According to rev-vdW-DF2//r2SCAN+rVV10, tetrakis(dimethylamido)titanium adsorbed on a full inhibitor layer of acetic acid (bound by AcOH + NH2* → C2H3O2* + NH3; 4.3 per nm²), less one molecule per cell, on amorphous Si₃N₄ with 4.3 NH₂ and 4.3 NH per 100 Å² of surface (A = 1.16 nm² per cell) (remark: not checked against measurements; one patch of a glass that a learned potential made; the slab has a lower form) has a molecular adsorption energy (negative if bound) of -0.70 eV.
According to LAK on r2SCAN geometries, an O atom (bonded to 3 In and 1 Zn; 2.76 Å from the defect) at an O vacancy (charge 0; the missing O was bonded to 1 In and 3 Zn; nearest metals In at 1.5 Å, Zn at 2.0 Å, Zn at 2.1 Å, Zn at 2.2 Å and Ga at 3.9 Å) in InGaZnO₄ in the amorphous phase (remark: such values missed their lab check; a learned potential made the glass) has a quadrupole coupling C_Q of ¹⁷O of 2.09 MHz.